First-principles data

Calculations on Sc2STe2 (R-3m, rhombohedral) (biaxially strained by +0.8% in the (0001) plane) with HSE06 yield a calculated band gap of 0.61 eV.

With HSE06, we obtain for ordered In0.5Ga0.5As (P3m1, trigonal) (with the lattice vectors of InGaSb2) a calculated band gap of 0.00 eV. Experiment gives In0.5Ga0.5As (alloy) a band gap of 0.8 eV (polycrystal, 100 K, direct, n = 5e16 to 2.5e18 cm-3, photoconductivity).

With TM, we obtain for SrNiPb2 (Cmcm) (at 4.5 GPa) a calculated band gap of 0.00 eV.

With HSE06+D3, we obtain for C5H5FBrN (P21/m) (at 3 GPa) a calculated band gap of 3.48 eV.

Calculations on Co2Pt4AuPd (P4mm) with HSE12 yield a calculated band gap of 0.00 eV.

With HSE06, we obtain for MgRu2CoC (P4/mmm, tetragonal) a calculated band gap of 0.00 eV.

Calculations on Sr2LaTaO6 (C2/m, monoclinic) with M06 yield a calculated band gap of 5.94 eV.

With WC, we obtain for ordered Sc2SnTe0.25Se0.75 (R-3m, rhombohedral) a calculated band gap of 0.00 eV.